{"formula": "H₃O⁺-mediated Si–O bond hydrolysis in SiF₃–OSiH₃ (SiO₂ cluster model) in aqueous solution", "case": "2 further explicit waters, etchant at 1 mol/L, associative path", "xc": "r2SCAN-D4/SMD//B3LYP-D4", "remark": "this method missed its lab check; probably too high, as the hydronium must stay beside the bond", "ΔG‡ at 25 °C (maximum rise in G from the reactants or any prior minimum) [kJ mol⁻¹]": 62.4, "log10 of the per-bond transition state theory rate in s⁻¹ at 25 °C in 1 M etchant": 1.9}
{"formula": "non-crystalline In-Zn oxide of metal composition In:Zn = 1:3", "case": "54 Zn atoms, defect-free, quenched sample 6", "xc": "r2SCAN with semicore states", "remark": "such values missed their lab check; a learned potential made the glass", "⁶⁷Zn C_Q magnitude averaged over all sites [MHz]": 22.1, "mean absolute ⁶⁷Zn quadrupolar coupling constant C_Q over the 49 sites coordinated by 4 O atoms [MHz]": 20.7, "mean absolute ⁶⁷Zn quadrupolar coupling constant C_Q over the 3 sites coordinated by 5 O atoms [MHz]": 22.6}
{"formula": "TiSi₂", "sg": "P6₂22", "case": "C40 structure, in tension along [0001], other stresses relaxed", "xc": "r2SCAN meta-GGA", "relative change in volume ΔV/V0 under 1% tensile strain [%]": 0.8, "relative change in volume ΔV/V0 under 2.5% tensile strain [%]": 2.0, "relative change in volume ΔV/V0 under 5% tensile strain [%]": 4.1, "relative change in volume ΔV/V0 under 7.5% tensile strain [%]": 6.3, "relative change in volume ΔV/V0 under 10% tensile strain [%]": 8.5}
{"formula": "wurtzite GaN", "sg": "P63mc", "case": "In on Ga's site next to interstitial H, charge -1, atom: In with 1 H at 1.93 Å and 4 N at 2.14 to 2.15 Å, part of the defect", "xc": "r2SCAN meta-GGA", "net Bader charge on In in the ground state [e]": 1.57}